DFT results

Within PBE0-D3(BJ)//ωB97X-D3(BJ), Br atom loss from gaseous SiFClBr₂ to form SiFClBr (remark: not checked against measurements) is found to have a BDE at 0 K of 3.90 eV.

a free-standing (111) film of 2 cation layers cut from cubic P-43m HfO2 (bare) was studied in LDA on r2SCAN+rVV10 geometries (remark: not checked against measurements), where its bulk energy of the parent phase with respect to monoclinic P21/c bulk equals 127.7 meV per cation.

Cl atom loss from gaseous InCl₂(OCH₂CF₃) to form InCl(OCH₂CF₃) was studied in B2GP-PLYP-D3(BJ)//ωB97X-D3(BJ) (remark: not checked against measurements), where its BDE at 0 K equals 3.69 eV.

Within PBEsol (partly with r2SCAN force constants) + T-matrix and Boltzmann transport, O on a lattice site in cubic diamond (C) (1 × 10²⁰ cm⁻³ defects in the -1 charge state, 1 unpaired electron each, excluding scattering by free carriers) (remark: the same calculation in r2SCAN missed its lab check on dopants that give free carriers; leaves out scattering by the defect's spin or reorientation; rough, as its spin state depends on the k-points) is found to have a mean defect-induced phonon scattering rate at 4 THz of 0.61 ns⁻¹, a mean defect-induced phonon scattering rate at 6 THz of 4.7 ns⁻¹, a mean defect-induced phonon scattering rate at 8 THz of 89 ns⁻¹, a mean defect-induced phonon scattering rate at 12 THz of 230 ns⁻¹, a mean defect-induced phonon scattering rate at 16 THz of 130 ns⁻¹ and a mean defect-induced phonon scattering rate at 24 THz of 110 ns⁻¹.

Within DFT-HSE06, Au on the Zr site in O2 Zr1 in Pca2₁ is found to have a d_min(Au–O), q = +1 of 1.98 Å, a distance of the Au atom from the lattice site, charge +1 of 0.34 Å, a d_min(Au–O), q = 0 of 1.99 Å, a distance of the Au atom from the lattice site, charge 0 of 0.31 Å, a d_min(Au–O), q = -1 of 1.98 Å and a distance of the Au atom from the lattice site, charge -1 of 0.27 Å.

Within DFT-PBEsol, tetragonal (P42/nmc) ZrO2 with Y on 12.5% of the cation sites and compensating vacancies on 3.12% of the O sites, with the dopants clustered on neighbouring sites (stress-free, Zr28Y4O62 cell) is found to have a short lattice constant of the pseudocubic cell of 5.104 Å, an intermediate pseudocubic lattice parameter of 5.106 Å and a largest pseudocubic lattice parameter of 5.150 Å.

interstitial O in amorphous In-Ga oxide (In:Ga = 2:1) (at a site where it rests at charge 0 as a peroxide ion, with O bonded to Ga at 2.14 Å, In at 2.24 Å, In at 2.44 Å, and O bonded to Ga at 2.05 Å, In at 2.23 Å, In at 2.40 Å, In at 2.63 Å) was studied in HSE06 (relaxed in HSE06) (remark: a learned potential made the glass; not checked against measurements, and a related check on crystals missed; one site in one model), where its acceptor level (0/-1) below Ec equals 1.03 eV, its double acceptor level (-1/-2) below Ec equals 1.47 eV, its transition level (0/-2) above Ev equals 1.34 eV, its acceptor level (0/-1) above Ev equals 1.55 eV and its double acceptor level (-1/-2) above Ev equals 1.12 eV.

the reaction Ru(EtCp)2* → Ru(EtCp)* + (EtCp)* on Ru(0001) precovered with 7.5 O per nm² (surface cell area 1.59 nm²) was studied in harmonic transition-state theory on r2SCAN+rVV10//rev-vdW-DF2 (remark: the same calculation in rev-vdW-DF2 missed its lab check on clean surfaces' barriers; DFT didn't follow the whole path; may be too fast, as any rise to the separated fragments isn't counted), where its log10 of the rate constant of the forward reaction in s⁻¹ at 200 °C equals -6.2, its log10 of the rate constant of the forward reaction in s⁻¹ at 300 °C equals -2.8, its log10 of the rate constant of the forward reaction in s⁻¹ at 400 °C equals -0.4 and its base-10 logarithm of the reaction probability per incident gas molecule at 300 °C, if not blocked by the layer equals -6.8.

Ti at an interstitial site in As1 In4 P3 in P-43m (alloy with ordered site occupancies) was studied in DFT-HSE06 (remark: a lower state may be missing; a charge may not be stable; a further charge may be stable; this method missed its lab check), where its most positive stable charge equals 4 e.

An O atom (bonded to 2 In, 1 Ga and 1 Zn; 3.62 Å from the defect) at interstitial H (charge +1; as a hydroxyl; nearest metals Ga at 2.3 Å, Zn at 2.4 Å, Ga at 2.8 Å, In at 3.1 Å and Zn at 3.2 Å) in amorphous In-Ga-Zn oxide (In:Ga:Zn = 4:2:3) was studied in DFT-r2SCAN (remark: not checked against measurements; a learned potential made the glass; without the cell's charged background, about 0.2 eV higher per unit of positive charge; with the core hole its sign may differ), where its initial-state ΔBE(O 1s) vs. the O mean in the defect-free film equals 0.25 eV and its initial-state chemical shift of the O 1s XPS binding energy from the same atom's defect-free value equals 0.07 eV.

the gas-phase electron-impact dissociative ionization e + ZrF(OH) → Zr(OH)⁺ + F + 2e was studied in PBE0-D3(BJ)//ωB97X-D3(BJ) (remark: not checked against measurements; a ground state's spin is unsure), where its minimum energy thermochemically required for the reaction at 0 K equals 12.73 eV.

the gas-phase reaction SiH3Me + HF → SiH2MeF + H2 was studied in transition-state theory on PBE0-D3(BJ) (remark: not checked against measurements; the barrier from the reactants' complex may be much higher), where its log10 of the pseudo-first-order rate coefficient (s⁻¹) at 200 °C under 100 Pa of the co-reactant equals -9.1, its log10 of the pseudo-first-order rate coefficient (s⁻¹) at 300 °C under 100 Pa of the co-reactant equals -6.8 and its log10 of the pseudo-first-order rate coefficient (s⁻¹) at 400 °C under 100 Pa of the co-reactant equals -5.2.

A Ga atom (neighbours O at 1.87, 1.91, 1.91 and 2.01 Å; H at 1.72 Å; nearest metal Ga at 2.86 Å; 1.72 Å from the defect) at an O vacancy holding one H (charge -1; as H on metal; the missing O was bonded to 3 Ga; nearest metals Ga at 1.8 Å, Ga at 1.9 Å, Ga at 2.4 Å, Ga at 3.3 Å and Ga at 3.6 Å) in amorphous Ga2O3 was studied in DFT-r2SCAN (remark: such values missed their lab check; a learned potential made the glass; metals trap two of the electrons, and in HSE06 such forms are almost never as stable as charge +1), where its NQCC C_Q for Ga-71 equals -15.2 MHz and its quadrupole asymmetry parameter η equals 0.81.

Within DFT-HSE06, Se on the O site in Ga1 In1 O4 Zn1 in P2/m (ordered cation arrangement, most stable geometry at each charge q) (remark: its two charges lie on unlike sites or axes; not checked against measurements) is found to have a transition level (+2/0) above Ev of 1.21 eV, a pressure derivative of the (+2/0) level position above the valence-band maximum of -17 meV/GPa and a ∂(E_CBM − ε(+2/0))/∂P of 40 meV/GPa.

Within LAK on r2SCAN geometries, an O atom (bonded to 3 Ga; 1.96 Å from the defect) at an O vacancy (charge +2; the missing O was bonded to 3 Ga; nearest metals Ga at 1.8 Å, Ga at 2.1 Å, Ga at 2.3 Å, In at 2.8 Å and Ga at 3.3 Å) in amorphous mixed oxide of indium, gallium and zinc in the atomic proportions 1:4:1 (remark: such values missed their lab check; a learned potential made the glass; includes a lasting rearrangement of the glass) is found to have a C_Q (e²qQ/h) of ¹⁷O of 5.16 MHz.

the gas-phase reaction MoOBr3 → MoOBr2 + Br was studied in a collision-limit estimate on ωB97M-V//PBE0-D3(BJ) (remark: not checked against measurements), where its log10(k∞,max/s⁻¹) at 200 °C equals -10.5, its log10(k∞,max/s⁻¹) at 300 °C equals -5.8 and its log10(k∞,max/s⁻¹) at 400 °C equals -2.4.